Computed values

Calculations on rhombohedral ordered Sr0.5Ca0.5Te0.5Se0.5 in R3m, No. 160 with an optimally tuned hybrid (PBE-based, with a spin-orbit correction) yield a calculated excess of the least direct gap over the band gap, by the optimally tuned hybrid of 1.03 eV.
Calculations on tetragonal BeZnCd2S4 in I-4, No. 82 with an optimally tuned hybrid (PBE-based, with a spin-orbit correction) yield a calculated excess of the least direct gap over the band gap, by the optimally tuned hybrid of 0.00 eV.
With an optimally tuned hybrid (PBE-based, with a spin-orbit correction), we obtain for cubic RuTeSe in P213, No. 198 a calculated excess of the least direct gap over the band gap, by the optimally tuned hybrid of 0.26 eV.
Calculations on monoclinic ordered MgSn0.5Si0.5N2 in Pc, No. 7 with an optimally tuned hybrid (PBE-based, with a spin-orbit correction) yield a calculated excess of the least direct gap over the band gap, by the optimally tuned hybrid of 0.19 eV.
Calculations on tetragonal SnScBiO6 in P42nm, No. 102 with an optimally tuned hybrid (PBE-based, with a spin-orbit correction) yield a calculated excess of the least direct gap over the band gap, by the optimally tuned hybrid of 0.00 eV.
With an optimally tuned hybrid (PBE-based, with a spin-orbit correction), we obtain for monoclinic Cs2GeTeSe2 in C2/m, No. 12 a calculated excess of the least direct gap over the band gap, by the optimally tuned hybrid of 0.08 eV.
Calculations on PbBe4TiO7 in P63mc with an optimally tuned hybrid (PBE-based, with a spin-orbit correction) yield a calculated excess of the least direct gap over the band gap, by the optimally tuned hybrid of 0.01 eV.
Calculations on orthorhombic VCu2CsS4 in Ama2, No. 40 with an optimally tuned hybrid (PBE-based, with a spin-orbit correction) yield a calculated excess of the least direct gap over the band gap, by the optimally tuned hybrid of 0.15 eV.
Calculations on triclinic ordered LiGa0.25Al0.75O2 in P1, No. 1 with an optimally tuned hybrid (PBE-based, with a spin-orbit correction) yield a calculated excess of the least direct gap over the band gap, by the optimally tuned hybrid of 0.07 eV.
With an optimally tuned hybrid (PBE-based, with a spin-orbit correction), we obtain for orthorhombic VTi2GaO8 in Cmce, No. 64 a calculated excess of the least direct gap over the band gap, by the optimally tuned hybrid of 0.04 eV.
With an optimally tuned hybrid (PBE-based, with a spin-orbit correction), we obtain for cubic YAgCs2Cl6 in Fm-3m, No. 225 a calculated excess of the least direct gap over the band gap, by the optimally tuned hybrid of 0.33 eV.
With an optimally tuned hybrid (PBE-based, with a spin-orbit correction), we obtain for monoclinic GaCd2AgSe2S2 in Cm, No. 8 a calculated excess of the least direct gap over the band gap, by the optimally tuned hybrid of 0.00 eV.
Calculations on orthorhombic SnAu2BaS4 in C2221, No. 20 with an optimally tuned hybrid (PBE-based, with a spin-orbit correction) yield a calculated excess of the least direct gap over the band gap, by the optimally tuned hybrid of 0.32 eV.
With an optimally tuned hybrid (PBE-based, with a spin-orbit correction), we obtain for trigonal Be3MgPo2Te2 in P3m1, No. 156 a calculated excess of the least direct gap over the band gap, by the optimally tuned hybrid of 0.51 eV.
With an optimally tuned hybrid (PBE-based, with a spin-orbit correction), we obtain for rhombohedral AlSiTe in R-3m, No. 166 a calculated excess of the least direct gap over the band gap, by the optimally tuned hybrid of 0.38 eV.
Calculations on tetragonal ordered Cd0.2Zn0.8S in I-4, No. 82 with an optimally tuned hybrid (PBE-based, with a spin-orbit correction) yield a calculated excess of the least direct gap over the band gap, by the optimally tuned hybrid of 0.00 eV.
Calculations on monoclinic In2Ag2SiS6 in Cc, No. 9 with an optimally tuned hybrid (PBE-based, with a spin-orbit correction) yield a calculated excess of the least direct gap over the band gap, by the optimally tuned hybrid of 0.00 eV.
With an optimally tuned hybrid (PBE-based, with a spin-orbit correction), we obtain for monoclinic Al6ZnOs4Si in P21, No. 4 a calculated excess of the least direct gap over the band gap, by the optimally tuned hybrid of 0.30 eV.
With an optimally tuned hybrid (PBE-based, with a spin-orbit correction), we obtain for rhombohedral Cd2Sr6As2S5 in R-3m, No. 166 a calculated excess of the least direct gap over the band gap, by the optimally tuned hybrid of 0.28 eV.
Calculations on tetragonal ordered Ba0.8Sr0.2O in I4/m, No. 87 with an optimally tuned hybrid (PBE-based, with a spin-orbit correction) yield a calculated excess of the least direct gap over the band gap, by the optimally tuned hybrid of 0.00 eV.
Calculations on orthorhombic GaTl5S4 in Pmmn, No. 59 with an optimally tuned hybrid (PBE-based, with a spin-orbit correction) yield a calculated excess of the least direct gap over the band gap, by the optimally tuned hybrid of 0.19 eV.
With an optimally tuned hybrid (PBE-based, with a spin-orbit correction), we obtain for NaAgCl2 in R-3m a calculated excess of the least direct gap over the band gap, by the optimally tuned hybrid of 0.13 eV.
Calculations on cubic SnIrTa in F-43m, No. 216 with an optimally tuned hybrid (PBE-based, with a spin-orbit correction) yield a calculated excess of the least direct gap over the band gap, by the optimally tuned hybrid of 0.73 eV.
Calculations on HgGeF6 in R-3 with an optimally tuned hybrid (PBE-based, with a spin-orbit correction) yield a calculated excess of the least direct gap over the band gap, by the optimally tuned hybrid of 0.00 eV.
Calculations on Ca2Mg2Zn4As2Te3Se2 in R3m with an optimally tuned hybrid (PBE-based, with a spin-orbit correction) yield a calculated excess of the least direct gap over the band gap, by the optimally tuned hybrid of 0.00 eV.
With an optimally tuned hybrid (PBE-based, with a spin-orbit correction), we obtain for rhombohedral As2Te2S in R-3m, No. 166 a calculated excess of the least direct gap over the band gap, by the optimally tuned hybrid of 0.04 eV.
Calculations on sulvanite-type copper vanadium telluride with an optimally tuned hybrid (PBE-based, with a spin-orbit correction) yield a calculated excess of the least direct gap over the band gap, by the optimally tuned hybrid of 0.31 eV.
Calculations on monoclinic OsSi2P4 in Cm, No. 8 with an optimally tuned hybrid (PBE-based, with a spin-orbit correction) yield a calculated excess of the least direct gap over the band gap, by the optimally tuned hybrid of 1.03 eV.
Calculations on tetragonal gallium tantalate in I41md, No. 109 with an optimally tuned hybrid (PBE-based, with a spin-orbit correction) yield a calculated excess of the least direct gap over the band gap, by the optimally tuned hybrid of 0.00 eV.
With an optimally tuned hybrid (PBE-based, with a spin-orbit correction), we obtain for tetragonal CdCsAs in P4/nmm, No. 129 a calculated excess of the least direct gap over the band gap, by the optimally tuned hybrid of 0.09 eV.
Calculations on monoclinic lead selenate in C2/c, No. 15 with an optimally tuned hybrid (PBE-based, with a spin-orbit correction) yield a calculated excess of the least direct gap over the band gap, by the optimally tuned hybrid of 0.16 eV.
Calculations on tetragonal Al2CdSiSb4 in I-42m, No. 121 with an optimally tuned hybrid (PBE-based, with a spin-orbit correction) yield a calculated excess of the least direct gap over the band gap, by the optimally tuned hybrid of 0.20 eV.